With rSCAN, we obtain for cubic HfSrO₃ (at a pressure of 6 GPa) a volume per atom of 13.4 Å³ per atom.
With BLYP, we obtain for PdCo2RuGe2 (P-6m2) (at 20 GPa) a density of states within about 0.2 eV of the Fermi energy of 0.822 states/eV per atom and a max. atomic spin moment ms of 0.001 Bohr magnetons.
Calculations on PdPt₂Fe₉ (P4/mmm) with PBE yield a lattice parameter a of 3.708 angstrom, a length of lattice vector c of 11.36 angstrom, a calculated density of 10.63 g/cm^3 and a ⟨dNN⟩ of 2.622 angstrom.
Calculations on WZnO₄ (C2/c) with LDA (remark: doubtful: it includes the strain energy of another functional's geometry) yield an enthalpy of formation of -2.15 eV per atom. When WZnO4 (P2/c) is measured, the formation enthalpy is -293 kcal/mol (298 K).
With PET-OMat-S (machine-learned potential), we obtain for ordered Ta₀.₂₅Nb₀.₇₅N (Pm) a modulus of rigidity (Hill average) of 51.13 GPa and a Hill-averaged Young's modulus of 141.9 GPa.
With PBE, we obtain for PbSnSi₂O₈ (Pmmm) a theoretical Eg of 0.88 eV.
With SevenNet-l3i5 (machine-learned potential), we obtain for ScInSi2O7 (C2) a lowest zone-centre optic mode frequency (negative when imaginary) of 120.8 cm⁻¹.
Calculations on ordered Mg₀.₅Zn₀.₅O (P3m1) with r²SCAN yield a calculated density of 4.273 g/cm^3, a ⟨dNN⟩ of 1.971 angstrom, a lattice parameter a of 3.262 angstrom, a length of lattice vector c of 5.130 angstrom and a minimum Zn–neighbor distance d_min of 1.982 angstrom.